Calculated properties

DD-PBE0 predicts that magnesium zinc cadmium sulfide (Mg4ZnCdS6) in C2, #5 has a calculated smallest valence-to-conduction band gap at the same k-point of 2.355 eV and a median energy of optical excitations of 7.171 eV.

MS1 predicts that C4H8N10O8 in P-1, #2 has a calculated smallest valence-to-conduction band gap at the same k-point of 2.896 eV.

DD-r2SCANH predicts that C4HN5 in P21/c has a calculated smallest valence-to-conduction band gap at the same k-point of 6.898 eV.

DD-RSH-CAM gives Al3InPAs3 in Pmm2, #25 (under uniaxial strain of -0.8% in the [001] direction) a calculated smallest valence-to-conduction band gap at the same k-point of 2.002 eV.